DFT results

clean (100) surface of tungsten, one impact of a neutral 15 eV He atom, incidence: normal, impact parameters: 1.45 Å (first-layer W) and 1.35 Å (W, 1.5 Å deep), slab temperature: 0 K, depth origin: topmost host atom, positive downward by r²SCAN molecular dynamics (remark: one trajectory, not a mean) => potential energy gained by the system at time 0.5 fs 0.04 eV, potential energy gained by the system at time 2.9 fs 0.14 eV, potential energy gained by the system at time 5.3 fs 0.40 eV, potential energy gained by the system at time 7.8 fs 1.00 eV, potential energy gained by the system at time 10.4 fs 2.85 eV, potential energy gained by the system at time 13.2 fs 4.87 eV
Si(100)-(2×1) surface with all dimers doubly occupied by Cl (one per dimer atom), one impact of a neutral 35 eV Ar atom, incident along the normal, on a line that passes 1.91 Å from Si 1.2 Å below the top and 0.14 Å from Si 2.5 Å below the top, slab at 0 K, depths below the host's highest atom, negative above it by r²SCAN molecular dynamics (remark: one trajectory, not a mean) => potential energy gained by the system at time 31.4 fs 1.27 eV, potential energy gained by the system at time 36.5 fs 3.61 eV, potential energy gained by the system at time 48.7 fs 18.18 eV, potential energy gained by the system at time 89.1 fs 17.79 eV, potential energy gained by the system at time 254.7 fs 15.34 eV, potential energy gained by the system at time 380.7 fs 14.62 eV
clean (111) surface of platinum, one impact of a neutral 14.3 eV Xe atom, incident axis tilted 45° from the surface normal, two top-layer Pt atoms 0.44 and 1.89 Å off axis, slab T = 0 K, depth from the top host atom (+ below, − above) by r²SCAN molecular dynamics (remark: one trajectory, not a mean) => potential energy gained by the system at time 276.3 fs 3.66 eV
graphite(0001) surface, one impact of a neutral 5 eV Ar atom, incident axis tilted 60° from the surface normal, two top-layer C atoms 1.38 and 1.31 Å off axis, slab T = 0 K, depth from the top host atom (+ below, − above) by r²SCAN molecular dynamics (remark: the total energy wasn't well conserved; one trajectory, not a mean) => potential energy gained by the system at time 1.3 fs -0.03 eV, potential energy gained by the system at time 15.6 fs 0.01 eV, potential energy gained by the system at time 28.6 fs 0.18 eV, potential energy gained by the system at time 41.6 fs 0.55 eV, potential energy gained by the system at time 57.2 fs 0.94 eV, potential energy gained by the system at time 72.8 fs 1.01 eV
bare monoclinic HfO2(-111) slab, one impact of a neutral 15 eV Ar atom, incident along the normal, aimed at a point 0.1 Å from the highest atom, which is O, on a line that passes 0.10 Å from O at the top and 1.82 Å from Hf 0.9 Å below the top, slab at 0 K, depths below the host's highest atom, negative above it by r²SCAN molecular dynamics (remark: one trajectory, not a mean) => potential energy gained by the system at time 93.8 fs 8.96 eV, potential energy gained by the system at time 120.8 fs 7.65 eV, potential energy gained by the system at time 162.8 fs 7.37 eV, potential energy gained by the system at time 204.8 fs 8.18 eV
α-quartz SiO2(0001) with 9.7 F per nm², recoil ejection of O from the surface, outward normal impulse on the oxygen atom, bound to the surface via 2 silicon neighbors and recessed 1.87 Å from the highest atom, recoil energy 12.62 eV, one trajectory in a 1.44 nm² cell at 0 K by r²SCAN molecular dynamics => potential energy gained by the system at time 69.94 fs 10.46 eV, potential energy gained by the system at time 90.94 fs 10.44 eV, potential energy gained by the system at time 114.94 fs 10.30 eV
bare Cu(111), one impact of a neutral 5 eV Cl atom, incident along the normal, aimed at a point 0.1 Å from the highest Cu atom, on a line that passes 0.10 Å from Cu at the top and 1.36 Å from Cu 2.1 Å below the top, slab at 0 K, depths below the host's highest atom, negative above it by r²SCAN molecular dynamics (remark: the total energy wasn't well conserved; one trajectory, not a mean) => potential energy gained by the system at time 102.3 fs 1.69 eV, potential energy gained by the system at time 142.5 fs 1.79 eV, potential energy gained by the system at time 172.9 fs 0.26 eV, potential energy gained by the system at time 198.4 fs -0.44 eV, potential energy gained by the system at time 242.8 fs 0.55 eV, potential energy gained by the system at time 283 fs -0.14 eV
bare Ru(0001), recoil ejection of Ru from the surface, kick along the outward normal to the Ru atom, which has 9 Ru-Ru bonds to the surface and is outermost, 0.76 nm² cell at 0 K, one trajectory after a recoil of 8.643 eV by r²SCAN molecular dynamics => potential energy gained by the system at time 137.6 fs 7.47 eV, potential energy gained by the system at time 173.6 fs 7.80 eV, potential energy gained by the system at time 215.6 fs 7.98 eV
Si0.5Ge0.5(100)-(2×1), with one H on each dimer atom, recoil ejection of GeH from the surface, kick 25° from the outward normal at a random open azimuth to the group GeH as a whole, which has 2 Ge-Ge and 1 Ge-Si bonds to the surface and whose Ge lies 1.45 Å below the highest atom, 1.22 nm² cell at 0 K, one trajectory after a recoil of 8.49 eV by r²SCAN molecular dynamics => potential energy gained by the system at time 156.62 fs 6.50 eV, potential energy gained by the system at time 196.4 fs 6.53 eV
bare Ge(111), with adatoms and rest atoms (2×2), recoil ejection of Ge from the surface, kick along the outward normal to the Ge atom, which has 3 Ge-Ge bonds to the surface and lies 0.73 Å below the highest atom, 1.66 nm² cell at 0 K, one trajectory after a recoil of 6.187 eV by r²SCAN molecular dynamics => potential energy gained by the system at time 14.36 fs 0.90 eV, potential energy gained by the system at time 27.13 fs 2.27 eV, potential energy gained by the system at time 46.28 fs 3.70 eV, potential energy gained by the system at time 72.24 fs 4.62 eV, potential energy gained by the system at time 106.53 fs 5.11 eV, potential energy gained by the system at time 142.53 fs 5.38 eV
β-Si3N4(0001) with 6.0 F and 6.0 NH per nm², recoil ejection of H from the surface, H atom 0.45 Å below the topmost atom, with 1 H-N bond to the surface, 5.455 eV recoil along the outward surface normal, 1.50 nm² cell, 0 K, single trajectory by r²SCAN molecular dynamics => potential energy gained by the system at time 1.8 fs 2.14 eV, potential energy gained by the system at time 4.46 fs 4.26 eV, potential energy gained by the system at time 10.15 fs 5.02 eV, potential energy gained by the system at time 16.85 fs 5.06 eV, potential energy gained by the system at time 24.91 fs 5.06 eV, potential energy gained by the system at time 33.11 fs 5.06 eV